Simulation summary

| Formula | Symmetry | System | Method | Result |
|---|---|---|---|---|
| WMn2Si | Cmmm, no. 65 | - | PBEsol | shear modulus (Hill average) 146.8 GPa; Young's modulus (Hill average) 376.8 GPa; Poisson's ratio (Hill average) 0.284; longitudinal speed of sound in a polycrystal 6.562 km/s; transverse speed of sound in a polycrystal 3.606 km/s; elastic Debye temperature 525.1 K |
| (001) BaAu2SiSe4 surface | I222, no. 23 | thickness t = 8.2 Å | HSE06 | surface energy 0.2 J/m² |